Compound  System  Method  Remark  Result
isolated slab with 8 metal-atom layers built from bulk ferroelectric Pca21 HfO2 in the (101) orientation  peroxide-type oxygen adsorption on both sides, 1 O per side per 36 Å² cell, polar c-axis  r2SCAN+rVV10  not checked against measurements; it may have no barrier to the lower form; only metastable; the k-mesh can miss a band edge  electron affinity (from the bulk band edge, polarization's positive face) 1.98 eV; electron affinity (from the bulk band edge, polarization's negative face) 4.13 eV
a free-standing (100) film of 4 cation layers cut from polar orthorhombic (Pca21) Hf0.5Zr0.5O2  polar axis c, Hf and Zr in alternate planes, bare  one-shot HSE06 on r2SCAN+rVV10 orbitals and geometries  not checked against measurements; it may have no barrier to the lower form; only metastable; the k-mesh can miss a band edge  electron affinity (from the bulk band edge, polarization's positive face) 2.82 eV; electron affinity (from the bulk band edge, polarization's negative face) 2.87 eV
isolated slab with 8 metal-atom layers built from bulk ferroelectric Pca21 ZrO2 in the (110) orientation  peroxide-type oxygen adsorption on both sides, 3 O per side per 37 Å² cell, polar c-axis  one-shot HSE06 on r2SCAN+rVV10 orbitals and geometries  not checked against measurements; the k-mesh can miss a band edge  electron affinity (from the bulk band edge, mean of both faces) 3.22 eV
free-standing rutile (P42/mnm) TiO2(001) slab with 16 cation layers  pristine surface  r2SCAN+rVV10  not checked against measurements; the k-mesh can miss a band edge  electron affinity (from the bulk band edge, mean of both faces) 3.75 eV